Computed values

Compound  Space group  System  Method  Remark  Result
Bi<sub>3</sub>SeS<sub>3</sub>  P2<sub>1</sub>/m, No. 11  substitutional antimony impurity at the selenium site (Sb<sub>Se</sub>), 1 in 4  OFR2  -  density of states within about 0.4 eV of the Fermi level 0.300 states/eV per atom
Ti<sub>10</sub>CuSb<sub>5</sub>  C2, No. 5  substitutional zirconium impurity at the titanium site (Zr<sub>Ti</sub>) (6-fold site), 1 in 20  HSEsol  -  density of states within about 0.4 eV of the Fermi level 0.538 states/eV per atom
Mg9Zr3Zn2Cu22  P31m  far pair  PBEsol  -  density of states within about 0.4 eV of the Fermi level 0.410 states/eV per atom; interaction energy of the pair (negative for attraction) 0.003 eV
Pd<sub>5</sub>Ni<sub>3</sub>  P4/mmm, No. 123  -  OFR2  -  density of states within about 0.4 eV of the Fermi level 1.297 states/eV per atom; spin polarisation near the Fermi level -56.61 %; largest spin moment on one atom 0.926 μB
Ge<sub>2</sub>SbSe<sub>3</sub>  P-1, No. 2  substitutional arsenic impurity at the germanium site (As<sub>Ge</sub>) (3-fold site), 1 in 12  TM  -  density of states within about 0.4 eV of the Fermi level 0.208 states/eV per atom
epsilon carbide (Fe<sub>3</sub>C)  -  -  HSE06  -  density of states within about 0.4 eV of the Fermi level 0.363 states/eV per atom; spin polarisation near the Fermi level -63.88 %; largest spin moment on one atom 2.776 μB
Ta<sub>3</sub>B<sub>4</sub>  Immm, No. 71  substitutional indium impurity at the tantalum site (In<sub>Ta</sub>) (7-fold site), 16.7% In  HISS  -  density of states within about 0.4 eV of the Fermi level 0.172 states/eV per atom
TaMo<sub>3</sub>Ge<sub>4</sub>Si<sub>4</sub>  Pm, No. 6  substitutional gallium impurity at the silicon site (Ga<sub>Si</sub>) (next to 3 Ge, 3 Mo, 2 Si and 1 Ta), 6.25% Ga  PBEsol  -  density of states within about 0.4 eV of the Fermi level 0.260 states/eV per atom
Cu<sub>6</sub>SnO<sub>8</sub>  Fm-3m, No. 225  neutral tin-on-copper antisite defect (Sn<sub>Cu</sub>), 30-atom cell  r2SCAN+SOC  -  density of states within about 0.4 eV of the Fermi level 0.430 states/eV per atom
Mg<sub>2</sub>In<sub>9</sub>Sn  P4/mmm, No. 123  substitutional calcium impurity at the magnesium site (Ca<sub>Mg</sub>), 1 in 4  r²SCAN  -  density of states within about 0.4 eV of the Fermi level 0.422 states/eV per atom
LiBa5Nb4O15  R-3m  neutral O vacancy (site 1 of 3), 25-atom cell  HSE06  -  density of states within about 0.4 eV of the Fermi level 0.226 states/eV per atom
Mn<sub>3</sub>FeAl<sub>4</sub>  P4/mmm, No. 123  neutral aluminum-on-manganese antisite defect (Al<sub>Mn</sub>) (next to 8 Al and 6 Mn), 32-atom cell  r²SCAN  doubtful  density of states within about 0.4 eV of the Fermi level 0.623 states/eV per atom; spin polarisation near the Fermi level -33.34 %; net spin moment of the cell 28.41 μB; largest spin moment on one atom 2.904 μB
Au<sub>12</sub>AgZn<sub>3</sub>  P4/mmm, No. 123  -  OFR2  -  density of states within about 0.4 eV of the Fermi level 0.294 states/eV per atom
LaRhAl5  P4/mmm  neutral La-on-Rh antisite, 28-atom cell  PBEsol  doubtful: a label or description may not fit the structure that was computed  density of states within about 0.4 eV of the Fermi level 0.469 states/eV per atom
Sc<sub>6</sub>SbS<sub>4</sub>  P2<sub>1</sub>/m, No. 11  substitutional bismuth impurity at the antimony site (Bi<sub>Sb</sub>), 1 in 4  r2SCAN+SOC  -  density of states within about 0.4 eV of the Fermi level 0.583 states/eV per atom
VNi5  Cmmm  neutral V vacancy, 36-atom cell  PBEsol  -  density of states within about 0.4 eV of the Fermi level 1.283 states/eV per atom
Sn2Ge3  C2  In substituting for Sn (next to 2 Ge and 2 Sn), 1 in 12  r²SCAN  -  density of states within about 0.4 eV of the Fermi level 0.160 states/eV per atom
Hf<sub>3</sub>Zr<sub>3</sub>C<sub>4</sub>N<sub>2</sub>  P-3m1, No. 164  -  OFR2  -  density of states within about 0.4 eV of the Fermi level 0.190 states/eV per atom
BaNbAs  P4/nmm, No. 129  neutral barium vacancy (V<sub>Ba</sub>), 24-atom cell  HSE06  -  density of states within about 0.4 eV of the Fermi level 0.357 states/eV per atom
Sn<sub>3</sub>Se<sub>4</sub>  C2/m, No. 12  -  r2SCAN+rVV10  doubtful  density of states within about 0.4 eV of the Fermi level 0.411 states/eV per atom
C15 ThOs<sub>2</sub>  -  -  r2SCAN+D3(BJ)  -  density of states within about 0.4 eV of the Fermi level 0.882 states/eV per atom
YbPt2  Fd-3m  Au substituting for Pt, 1 in 16  PBEsol  doubtful  density of states within about 0.4 eV of the Fermi level 4.511 states/eV per atom
Ge<sub>5</sub>Si<sub>3</sub>C<sub>6</sub>  Cm, No. 8  substitutional aluminum impurity at the germanium site (Al<sub>Ge</sub>) (site 5 of 5), 1 in 20  HISS  -  density of states within about 0.4 eV of the Fermi level 0.018 states/eV per atom
Ca<sub>3</sub>Ni<sub>2</sub>Zn<sub>2</sub>Sb<sub>4</sub>  P-3m1, No. 164  -  LDA  -  density of states within about 0.4 eV of the Fermi level 0.548 states/eV per atom
MgSc<sub>2</sub>Br<sub>6</sub>  C2/m, No. 12  neutral scandium vacancy (V<sub>Sc</sub>), 27-atom cell  rVV10  -  density of states within about 0.4 eV of the Fermi level 0.471 states/eV per atom
TaFeIrAl  I-4m2, No. 119  -  PBEsol  -  density of states within about 0.4 eV of the Fermi level 0.425 states/eV per atom; largest spin moment on one atom 1.377 μB
SrHg3  P63/mmc  Na substituting for Sr, 1 in 6  HSE06  -  density of states within about 0.4 eV of the Fermi level 0.401 states/eV per atom
NiRhF<sub>6</sub>  R-3, No. 148  neutral rhodium vacancy (V<sub>Rh</sub>), 32-atom cell  PBEsol  doubtful: the moment doesn't fit the electron count, so bands are partly filled on this k-mesh  density of states within about 0.4 eV of the Fermi level 0.761 states/eV per atom; spin polarisation near the Fermi level -49.47 %; net spin moment of the cell 8.87 μB; largest spin moment on one atom 1.752 μB
Cu3BiS4  I-42m  -  AM05  -  density of states within about 0.4 eV of the Fermi level 0.580 states/eV per atom
Cu<sub>3</sub>Zn  I4/mmm, No. 139  -  r²SCAN  -  density of states within about 0.4 eV of the Fermi level 0.265 states/eV per atom
Au3Bi5Sb  P31m  neutral Bi vacancy (3-fold site), 27-atom cell  PBEsol  -  density of states within about 0.4 eV of the Fermi level 0.471 states/eV per atom
Ta<sub>4</sub>W<sub>5</sub>  I4/mmm, No. 139  -  r2SCAN+D3(BJ)-ATM  -  density of states within about 0.4 eV of the Fermi level 0.652 states/eV per atom